rev-vdW-DF2 run on Al(dmap)I adsorbed on Al-terminated Ni2Al3(10-11), dmap: 1-dimethylamino-2-propoxide finished: minimum Al-Al bond length between adsorbate and surface = 2.48 angstrom, nearest surface Al distance from adsorbate O = 1.95 angstrom, nearest surface Al distance from adsorbate I = 3.16 angstrom, maximum C–C bond distance in the adsorbate = 1.53 angstrom, Al-O bond length of the adsorbed species = 1.86 angstrom, C-O bond length of the adsorbed species = 1.45 angstrom